First-principles data

Formula	Space group	System	measured	Theory	Calculated band gap [eV]
trigonal Hf3S2Te4	P3m1, trigonal	-	-	HSE06	0.00
orthorhombic BiSc3Se2	Immm, orthorhombic	-	-	PBEsol	0.00
Bi	I4/mmm	-	Bi (phase not stated): band gap 0.8 eV (monolayer, planar honeycomb bonded to SiC(0001), topologically nontrivial gap)	HSE06	0.00
rhombohedral Zn2MgBa	R3m, rhombohedral	uniaxial strain ∥ [0001]: +2%	-	PBEsol	0.00
orthorhombic Al2Sr2O5	Immm, orthorhombic	-	-	HSE06	3.80
monoclinic ZrSnSe2Te2	Cm, monoclinic	-1.2% equibiaxial strain in (100)	-	HSE06+D3(BJ)	0.00
C2H6Br5SeTa	Cmc21	-	-	HSE06+D3(BJ)	2.89
tetragonal CuCoBa2N	P4/mmm, tetragonal	-	-	MS0	0.00
monoclinic Be2KF5	C2, monoclinic	uniaxial strain ∥ [001]: +0.5%	-	PBEsol	7.30
monoclinic MgSiO3 (magnesium metasilicate)	P2_1/c, monoclinic	-	MgSiO3 (enstatite, Pbca): band gap 8.8 eV (300 K, normal-incidence specular reflectance)	DD-PBE0	8.53
orthorhombic Se (selenium)	C222_1, orthorhombic	uniaxial strain ∥ [100]: +1%	unstrained Se (hexagonal tellurium structure): band gap 1.8 eV (298 K)	CAM-B3LYP	4.37
orthorhombic InTaO4 (indium tantalate)	Pnc2, orthorhombic	-	-	SCAN+rVV10	3.94